Ca_C in 4H-CSi (P63mc, No. 186) (4H, Ca substituting for C(h) in an off-center geometry, charge +3, 1 unpaired electron) was studied in DFT-HSE06 (remark: rough, as its electronic state depends on the k-points), where its distance from Ca to Si (the 2 nearest Si among the neighbors of Ca and of its starting site) equals 2.37 Å, its stretching force constant between Ca and Si (the 2 nearest Si among the neighbors of Ca and of its starting site) equals 13.0 eV/Å², its distance from Ca to C (the 4 nearest C among the neighbors of Ca and of its starting site) equals 2.52 Å, its stretching force constant between Ca and C (the 4 nearest C among the neighbors of Ca and of its starting site) equals 2.2 eV/Å², its distance from Ca to Si (the 3rd nearest Si among the neighbors of Ca and of its starting site) equals 2.65 Å and its stretching force constant between Ca and Si (the 3rd nearest Si among the neighbors of Ca and of its starting site) equals 7.5 eV/Å².